Within r²SCAN+rVV10 on rescaled r²SCAN geometries, a Pᵢ center in zirconium mononitride in Fm-3m, no. 225 (P pushes one N aside and takes its lattice position, PH₃/H₂ atmosphere at 1 bar of each gas, barring compound formation) (remark: not checked against measurements) is found to have a log10 of the equilibrium concentration of dissolved P in atoms per host atom at 100 °C of -73.8, a log10 of the equilibrium concentration of dissolved P in atoms per host atom at 400 °C of -40.5 and a log10 of the equilibrium concentration of dissolved P in atoms per host atom at 800 °C of -24.9.
Within PBEsol on rescaled r²SCAN geometries, a Pᵢ center in ditantalum nitride in P-31m, no. 162 (P pushes one N aside and takes its lattice position, PH₃/H₂ atmosphere at 1 bar of each gas, barring compound formation) (remark: not checked against measurements; the lowest interstitial has a host atom off its site, which may take a high barrier to reach; in the undisturbed crystal it would dissolve less, bind to vacancies more strongly and perhaps move faster) is found to have a log10 of the equilibrium concentration of dissolved P in atoms per host atom at 100 °C of -28.6, a log10 of the equilibrium concentration of dissolved P in atoms per host atom at 400 °C of -15.7 and a log10 of the equilibrium concentration of dissolved P in atoms per host atom at 800 °C of -9.6.